DFT results

crystal	system	functional	remark	result
gas-phase ligand exchange between ZrCl4 and AlH(CH3)2 to form ZrHCl3 and Al(CH3)2Cl	-	ωB97X-D3(BJ)	-	d(Zr-Cl) for the reacting bond of reactant 1 2.31 angstrom; Mayer bond index for the Zr-Cl bond that reacts in the first reactant 1.12; Hirshfeld charge of Zr in the first reactant 0.63 e; Al–H bond length (reacting bond, second reactant) 1.59 angstrom; Al-H Mayer BO (reacting bond, reactant 2) 0.94; q_Hirshfeld(Al) in reactant 2 0.55 e
the transition state of the gas-phase ligand exchange ZrCl4 + Si2H6 → ZrHCl3 + SiH3SiH2Cl	singlet path	ωB97X-D3(BJ)	-	Zr···Cl separation in the bond undergoing cleavage 2.57 angstrom; order of the breaking zirconium-chlorine bond from Mayer analysis 0.53; Si···H separation in the bond undergoing cleavage 1.72 angstrom; order of the breaking silicon-hydrogen bond from Mayer analysis 0.42; d(Zr–H) of the forming bond 1.93 angstrom; Mayer bond index for the forming Zr-H bond 0.48
gas-phase reaction between ZrCl4 and atomic H yielding ZrCl3 and HCl by abstraction	-	ωB97X-D3(BJ)	-	d(Zr-Cl) for the reacting bond of reactant 1 2.31 angstrom; Mayer bond index for the Zr-Cl bond that reacts in the first reactant 1.12; Hirshfeld charge of Zr in the first reactant 0.63 e
gaseous ZrCl2(OH)2	-	PBE0-D3(BJ)	-	d_Zr-Cl (central atom-ligand bond) 2.359 angstrom; d_Zr-O (central atom-ligand bond) 1.891 angstrom; intrinsic atomic orbital charge on the central Zr 1.50 e; QTAIM charge on the central Zr 2.56 e
the gas-phase insertion ZrCl4 + SiH2 → Zr(SiH2Cl)Cl3	-	ωB97X-D3(BJ)	the bond is only partly broken in the product	d(Zr–Cl) of the broken bond in the product 2.65 angstrom; Mayer bond order between the formerly bonded Zr and Cl atoms in the product 0.43; r(Zr–Si) for the bond formed in the product 2.64 angstrom; MBO of the newly formed Zr–Si bond in the product 0.81; r(Si–Cl) for the bond formed in the product 2.18 angstrom; MBO of the newly formed Si–Cl bond in the product 0.85